First-principles data

r2SCAN gives CuGaO3 (R3c) a net magnetic moment of 0.00 μB per atom.